DFT results

## wolframite-type scandium orthotantalate(001) (P2/c), d<sub>slab</sub> = 5.1 Å
HSE03 results
E<sub>vac</sub> − E<sub>VBM</sub>: 7.7 eV

## orthorhombic InS (Pnnm), (001) surface, 3.9 Å film
PBEsol results
E<sub>vac</sub> − E<sub>VBM</sub>: 5.6 eV

## zinc monoselenide, film, in (110) orientation,, thickness ≈ 12 Å
PBE+D3(BJ) results
E<sub>vac</sub> − E<sub>VBM</sub>: 5.6 eV

## NaCl-type barium monoselenide(001), d<sub>slab</sub> = 10.0 Å
PBE results
E<sub>vac</sub> − E<sub>VBM</sub>: 4.2 eV
experiment: BaSe (cubic, Fm-3m): ionisation energy 4.7 eV (298 K, photoelectric threshold)

## tungsten(IV) sulfide, two-dimensional structure
HSE06 results
E<sub>vac</sub> − E<sub>VBM</sub>: 6.1 eV

## cubic aluminium nitride(110) (F-43m), d<sub>slab</sub> = 9.3 Å
r²SCAN results
E<sub>vac</sub> − E<sub>VBM</sub>: 5.8 eV
experiment: AlN (P63mc): ionisation energy 9.5 eV (air-exposed epitaxial film, unchanged after sputter and anneal, synchrotron ARUPS)

## ScZn2Te3H (P-6m2), (11-20) surface, 5.8 Å film
r²SCAN results
E<sub>vac</sub> − E<sub>VBM</sub>: 5.4 eV

## InTe (P63/mmc), sheet, 2 layers
PBE+D3 results
E<sub>vac</sub> − E<sub>VBM</sub>: 5.1 eV